First-principles data

amorphous InGaZnO4 (cooled at 270 K/ps), H atom (neighbours Ga at 1.59 Å (which has 4 O); nearest O at 2.41 and 2.46 Å) at interstitial H (charge -1; as H on metal; nearest metals Ga at 1.6 Å, Zn at 2.3 Å, Zn at 2.5 Å, In at 3.1 Å and Ga at 3.1 Å) by DFT (r2SCAN) (remark: such values missed their lab check, which had only other elements; a learned potential made the glass; usually not the lowest form at this charge) → quadrupolar coupling C_Q(²H) 0.067 MHz, quadrupole asymmetry parameter η 0.05